Simulation summary

## Si2CGe [R3m]
PET-MAD-S 1.6 (machine-learned potential) results
volume: 15.1 Å³ per atom

## MgCuAl2 [Cmcm], (001) surface, 10.6 Å film
r2SCAN results
surface energy: 1.58 J/m²

## VNbO4 [I-4m2], (100) slab, film thickness 7.7 Å
LDA+U results
electron affinity: 4.99 eV

## PtPdSi [I-4m2]
PW91 results
remark: doubtful: it includes the strain energy of another functional's geometry
formation energy: -0.61 eV per atom

## Al2NP [R3m], (11-20) slab, film thickness 8.6 Å
r2SCAN results
ionization potential: 5.16 eV

## RuCuBC [Amm2]
PBEsol results
density of states within about 0.2 eV of the Fermi level: 0.451 states/eV per atom
mean Fermi velocity: 3.514 10⁵ m/s

## Th2SiGe, (010) film, about 12 Å thick (on the ordered crystal's own axes), with Lu for the outermost Th
r2SCAN results
density of states within about 0.2 eV of the Fermi level: 0.710 states/eV per atom

## Bi2Sb2Se3Te3 [Cm]
PBE results
mean electron effective mass: 0.15 electron masses

## BaNbO3 [P63/mmc], Cs on the Ba site (site 1 of 2), 1 out of 6
AM05 results
density of states within about 0.4 eV of the Fermi level: 0.249 states/eV per atom

## ordered In0.8Al0.2As [Cm], (010) slab, film thickness 6.5 Å
PET-OMat-S (machine-learned potential) results
surface energy: 0.51 J/m²

## GeO, ultrathin sheet
PBEsol results
ionization potential: 5.75 eV

## CoNiO4 [P2/m], ultrathin sheet, 1 monolayer
PBE+D3(BJ) results
formation energy: -0.73 eV per atom

## Al [Fm-3m], (001) slab, film thickness 16.1 Å
SCAN results
surface energy: 1.08 J/m²
expt.: Al (Fm-3m): mean surface energy 0.98 J/m² (solid-vapor surface)

## ordered Hf0.5Zr0.5SSe [P2/m], ultrathin sheet, 2 monolayers
PBE+D3(BJ) results
cleavage energy: 0.43 J/m²

## SnPtS2Se2 [C2/m]
PBE+D3(BJ) results
formation energy: -0.46 eV per atom

## WCr2Si6 [C222], (001) surface, 6.4 Å film
PBEsol results
remark: doubtful
surface energy: 2.13 J/m²

## ordered Mg0.5Zn0.5O [P4/mmm]
GW (G0W0@PBEsol) results
computed band gap: 3.26 eV
expt.: Mg0.5Zn0.5O (alloy): band gap 4.5 eV (film, metastable solid solution)

## CaF2-type NiSi2, (110) slab, film thickness 9.6 Å
revPBE results
remark: doubtful: it includes the strain energy of another functional's geometry
surface energy: 1.10 J/m²

## LaCuOSe [P4/nmm]
PW91 results
computed band gap: 1.49 eV
expt.: band gap 2.82 eV (tetragonal, direct)

## Co2PtPd [Pmmm]
PBE results
bulk modulus: 196 GPa

## Pt3S2Se4 [P3m1], neutral Pt vacancy defect (site 3 of 3), supercell of 36 atoms
r2SCAN+D3(BJ) results
mean outward shift of the defect site's first shell of neighbours: 0.066 Å
largest shift of a host atom: 0.317 Å

## wurtzite InSb [P63mc], (11-20) surface, 6.9 Å film
PBEsol results
computed smallest direct gap: 1.039 eV
expt.: bulk InSb (sphalerite, F-43m): band gap 0.17 eV (300 K, direct)

## α-cristobalite SiO2 [P41212], (100) slab, film thickness 12.7 Å
PBE results
mean distance to the nearest neighbour: 1.594 Å
distance between the film's outermost nuclei: 11.66 Å
shortest distance between two atoms: 1.531 Å

## ordered Sn0.25Si0.75O2 [Cmmm], N on the O site (next to 2 Si and 1 Sn), 12.5% N doping
PBE results
net spin moment of the cell: 1 μB
largest spin moment on one atom: 0.268 μB

## MoSiC2 [P63mc], (11-20) surface, 7.7 Å film
r2SCAN results
work function: 4.59 eV

## GaSb [I-4m2], Se substituting for Sb, under +3% of biaxial strain in the (001) plane, 1 in 16
PBEsol results
lattice constant a: 4.452 Å
lattice constant c: 5.926 Å
mean distance from the doped site to its 4 nearest neighbours: 2.639 Å
change in volume per atom: -0.268 %

## ordered BeAl1.5Ga0.5O4 [Pm], neutral Al vacancy defect (site 1 of 3), supercell of 42 atoms
r2SCAN results
net spin moment of the cell: 3 μB
largest spin moment on one atom: 0.838 μB

## ordered Ga0.5Al0.5N, film, in (110) orientation,, ~8 Å thick ({100} of the parent cubic lattice), outermost Al replaced by Y
PBEsol results
remark: doubtful
density of states within about 0.2 eV of the Fermi level: 0.066 states/eV per atom

## orthorhombic Co2C [Pnnm], N on the C site, biaxial ε∥ = +3.6% on (001), 25% N
PBE results
remark: doubtful
density of states within about 0.4 eV of the Fermi level: 0.995 states/eV per atom

## GeCSi6 [Cm]
RPBE results
density of states within about 0.4 eV of the Fermi level: 0.046 states/eV per atom

## ordered AlP0.25As0.25Sb0.5 [P1], neutral P vacancy defect, relative to the pure elements, supercell of 32 atoms
r2SCAN results
remark: doubtful: it includes the strain energy of another functional's geometry
formation energy: 4.25 eV

## rutile GeO2 [P42/mnm], (100) surface, 11.0 Å film
LDA results
electron affinity: 6.50 eV